zinc-blende InP (space group F-43m), Be on In's site next to O on P's site, charge 0, C3v symmetry by PBEsol at r2SCAN's lattice → ⟨d(Be–P)⟩ (defect Be, 3 neighbors, 64-site cell, 1 k-point) 2.164 angstrom, ⟨d(O–In)⟩ (defect O, 3 neighbors, 64-site cell, 1 k-point) 2.192 angstrom
GaN (gallium nitride), Ca_Ga-Zn_Ga associate, charge -1, spin 1/2, about Cs symmetry, nucleus: Ga with 4 N at 1.91 to 1.96 Å, 3.42 Å from the atom with the most spin, mean of 2 alike by r2SCAN on HSE06 geometries (remark: the isotropic part lacks core polarization; in a test radical the isotropic part was over 25% off the all-electron value) → ⁶⁹Ga isotropic hyperfine coupling -10.6 MHz, ⁶⁹Ga anisotropic hyperfine parameter b (A∥ = a + 2b) 0.39 MHz
amorphous InGaZnO_x (In/Ga/Zn molar ratio 2/1/1), Ga atom (bonded to 4 O; 3.62 Å from the defect) at an O vacancy holding one H (charge -1; as H on metal; the missing O was bonded to 1 In, 1 Ga and 1 Zn; nearest metals Zn at 1.5 Å, Ga at 1.8 Å, In at 2.0 Å, Ga at 2.7 Å and Zn at 3.5 Å) by HSE06 on r2SCAN geometries (remark: such values missed their lab check; a learned potential made the glass; the structure isn't a minimum in HSE06; it may ionize in a larger cell; metals trap two of the electrons, and in HSE06 such forms are almost never as stable as charge +1) → C_Q (e²qQ/h) of ⁷¹Ga 20.6 MHz
alpha-quartz GeO2 (space group P3121), Al_Ge-Hf_Ge associate, charge 0, spin 1/2, about C1 symmetry, nucleus: O with 1 Ge at 1.74 Å and 1 Al at 1.75 Å, 2.46 Å from the atom with the most spin by PBEsol on HSE06 geometries (remark: HSE06, which gave the structure, may spread the hole too far; the sign means little, as η is near 1) → quadrupolar coupling constant χ of oxygen-17 4.77 MHz
wurtzite-type AlN with zinc substituted on 16.7% and zirconium on 16.7% of the cation sites, (0001) film at +2% biaxial strain, one quasi-random Al32Zn8Zr8N48 cell, uniform polarization reversal through the layered hexagonal structure by r2SCAN+rVV10 (remark: not checked against measurements) → ferroelectric switching barrier 200.6 meV per formula unit, ΔE between final and initial polarization states, E_final − E_initial, with dopants kept on their original sites -7.3 meV per formula unit, c-axis spontaneous polarization, half the polarization change on switching 107.5 μC/cm2
exchange reaction Si(OCH3)4(g) + GeH4(g) → SiH(OCH3)3(g) + GeH3OCH3(g) by PW6B95-D3(BJ)//ωB97X-D3(BJ) (remark: not checked against measurements) → activation enthalpy at 298 K relative to the separated reactants on the singlet surface 146.0 kJ/mol
a-SiO2 slab with a surface OH concentration of 4.1 per nm², reaction (O)2Al(OiPr)* + H2O → (O)2Al(OH)* + iPrOH (co-reactant's ligand exchange; following O-H* + AlMe2(OiPr) → O-AlMe(OiPr)* + CH4 and then O-H* + O-AlMe(OiPr)* → (O)2Al(OiPr)* + CH4; the grafted Al is bonded to two O, one OH and one Si of the surface), 1.45 nm² cell by r2SCAN+rVV10 (remark: one patch of a glass that a learned potential made) → vibrational zero-point contribution to the energy barrier from the adsorbed state -0.08 eV, zero-point energy of the transition state relative to that of the isolated reactants 0.01 eV, reaction zero-point energy change ΔZPE (infinitely separated reactants to infinitely separated products) 0.03 eV
adsorbate-free Pt (111) facet, reacted SiH4 (split into SiH (on Pt) and 3 × H (on Pt)), coverage 0.94 per nm² by r2SCAN on r2SCAN+rVV10 geometries (remark: other products may be lower) → work function of the adsorbate-covered surface 5.27 eV
hexagonal La2O3 (space group P-3m1), F on O's site next to Zr on La's site, charge +1, spin 1/2, on the O site with 6 La at a mean 2.73 Å, about C1 symmetry, nucleus: O with 1 Zr at 2.14 Å and 3 La at 2.31 to 2.37 Å, 2.14 Å from the atom with the most spin by PBEsol on HSE06 geometries → ¹⁷O isotropic hyperfine coupling constant -3.03 MHz, electron–nuclear dipolar coupling constant T for ¹⁷O (A∥ = A_iso + 2T) -5.39 MHz, local spin population from Voronoi analysis 0.066 electrons
amorphous In-Ga oxide (In:Ga = 3:1), Ga atom (bonded to 4 O at 1.81 to 1.96 Å), defect-free, quenched sample 8 by r²SCAN (remark: such values missed their lab check; a learned potential made the glass) → C_Q (e²qQ/h) of ⁷¹Ga 27.8 MHz, η (EFG) 0.09
AlN(10-10) fully covered with Al-NH2 and N-H groups (one NH2 per top Al, one H per top N), W atom (bonded to 6 F, and to N of the surface) of intact adsorbed WF6, coverage 1.08 per nm² by r2SCAN ΔSCF on r2SCAN+rVV10 geometries (remark: not checked against measurements; at best metastable, as a reacted form is lower; a bond of the surface opens; less sure for a transition metal in a compound) → ΔBE_initial(W 4f7/2) vs. W bonded to 6 F in WF6(g) -3.40 eV
the aqueous equilibrium [HfF3(OH)(H2O)2] + HF + H2O ⇌ [HfF4(H2O)4] by PBE0-D3(BJ)/SMD//B3LYP-D4 with no outer waters (remark: not checked against measurements, and ωB97M-V/SMD's mean absolute error on binding constants is 9.3 log units) → log_10 K (25 °C) 3.1
the aqueous conversion of [Zr(C2O4)2(OH)(H2O)3]⁻ (dodecahedral, singlet, ligand bound by 4 carboxyl O) to [Zr(C2O4)2(OH)(H2O)2]⁻ (pentagonal bipyramidal, singlet, ligand bound by 4 carboxyl O), balanced by liquid water; ligand, in any protonation state: oxalate by PBE0-D3(BJ)/SMD//B3LYP-D4 with no outer waters (remark: not checked against measurements) → standard-state Gibbs free energy change (25 °C) -19.6 kJ/mol
amorphous HfO2 with 6.7 OH per nm², surface O atom (bonded to 2 Hf, and to Ta of the adsorbate; 1.0 Å below the adsorbate-free surface's top heavy atom) beside the adsorbed product of the step O-H* + Ta(NtBu)(NEt2)3 → O-Ta(NtBu)(NEt2)2* + HNEt2, coverage 0.84 per nm² by r2SCAN+rVV10 (remark: one small patch, and a learned potential made the glass; the product may have lower forms) → distance from O to its nearest bonded Hf neighbour 2.04 angstrom, longest O–Hf bond length 2.11 angstrom, substrate–adsorbate bond distance d(O–Ta) 2.07 angstrom
Cu (space group Fm-3m), randomly placed Mg atoms on Cu sites, 5.8 per 100 lattice sites by r2SCAN on PBEsol geometries → approximate percentage of the projected density of states at E_F on Cu atoms 98 %, approximate percentage of the projected density of states at E_F on Mg atoms 2 %
ZnInGaO4 (zinc indium gallium oxide) (space group R3m), point defect Ca_Zn, ordered model, neutral, 1e20 defects/cm³ by r2SCAN + T-matrix and Boltzmann transport (remark: this method missed its lab check; the real, disordered material conducts heat much less well) → average inverse phonon lifetime due to defects at 0.5 THz 0.040 ns⁻¹, average inverse phonon lifetime due to defects at 1 THz 0.61 ns⁻¹, average inverse phonon lifetime due to defects at 1.5 THz 4.8 ns⁻¹